Calculated properties

Formula  Symmetry  Theory  Result
Ni12AlSi3  P4/mmm  r2SCAN  elastic tensor component C11 342 GPa; elastic tensor component C12 173 GPa; elastic tensor component C13 174 GPa; elastic tensor component C33 343 GPa; elastic tensor component C44 147 GPa; elastic tensor component C66 146 GPa
Zr2GaSn  P21/m  r2SCAN  elastic tensor component C46 28.9 GPa
ScZr2FeCu2Al3  Amm2  r2SCAN  elastic tensor component C11 178 GPa; elastic tensor component C12 93.2 GPa; elastic tensor component C13 83.7 GPa; elastic tensor component C22 176 GPa; elastic tensor component C23 79.5 GPa; elastic tensor component C33 185 GPa
CuV2O6  P-1  r2SCAN  elastic tensor component C24 31.0 GPa; elastic tensor component C25 2.1 GPa; elastic tensor component C26 14.3 GPa; elastic tensor component C34 42.2 GPa; elastic tensor component C35 -20.3 GPa; elastic tensor component C36 -10.2 GPa